Calculated properties

formula & symmetry & case & theory & ionization potential (IP) [eV] \\
\hline
Na3ScBr6 (0001) surface & P-31c & t_film = 19.4 Å & HSE06 & 8.4 \\
Li4CaSb2 (10-11) surface & R-3m & t_film = 7.9 Å & PBEsol & 2.5 \\